Simulation summary

Cu2C in Fm-3m
functional: DFT (r2SCAN)
remark: without LO-TO splitting
highest zone-center phonon: 345 cm⁻¹

half-Heusler TiIrAs, P = 2 GPa
functional: vdW-DF-C09
remark: without LO-TO splitting
highest zone-center phonon: 258 cm⁻¹

ScAlGa in I4/mmm
functional: DFT-PBEsol
remark: without LO-TO splitting
highest zone-center phonon: 313 cm⁻¹

PBiO5 in C2/c
functional: DFT-PBEsol
remark: without LO-TO splitting
highest zone-center phonon: 999 cm⁻¹

BaTiAs2 in P6_3/mmc, +3.6% biaxial strain parallel to (0001)
functional: hybrid DFT (HSE06)
remark: without LO-TO splitting
highest zone-center phonon: 249 cm⁻¹

L12 Mn3Pt, uniaxial strain ε = -1.2% along [110]
functional: hybrid DFT (HSE06)
remark: doubtful: the cells may differ in a second way, such as a distortion that only some of them made, so their differences needn't come from the stated change; without LO-TO splitting
highest zone-center phonon: 262 cm⁻¹

YCrF6 in R-3, (0001) plane strained biaxially by -4.5%, remaining dimensions unchanged
functional: PBE0
remark: without LO-TO splitting
highest zone-center phonon: 637 cm⁻¹

Lu2AsBi in R-3m, +2.4% biaxial strain parallel to (0001)
functional: DFT-PBEsol
remark: without LO-TO splitting
highest zone-center phonon: 160 cm⁻¹

ZrPd3Au2 in Cmmm, (001) plane strained biaxially by +2%, remaining dimensions unchanged
functional: DFT-PBEsol
remark: without LO-TO splitting
highest zone-center phonon: 185 cm⁻¹

LiCaAs in P-6m2
functional: DFT-PBEsol
remark: without LO-TO splitting
highest zone-center phonon: 454 cm⁻¹

Mg2CuAlSe4 in I-42m, +3% biaxial strain parallel to (100)
functional: DFT-PBEsol
remark: without LO-TO splitting
highest zone-center phonon: 340 cm⁻¹

CaZn3Se3Te in R3m
functional: DFT-PBEsol
remark: without LO-TO splitting
highest zone-center phonon: 258 cm⁻¹